{"formula": "amorphous InGaZnO4 (cooled at 270 K/ps)", "case": "Ga atom (bonded to 4 O; 2.99 Å from the defect) at interstitial H (charge +1; as a hydroxyl; nearest metals Zn at 2.5 Å, Zn at 2.5 Å, In at 2.7 Å, Ga at 3.0 Å and Ga at 3.0 Å)", "xc": "r2SCAN", "remark": "such values missed their lab check; a learned potential made the glass", "quadrupole coupling C_Q of ⁷¹Ga [MHz]": -6.5, "field-gradient asymmetry η": 0.86}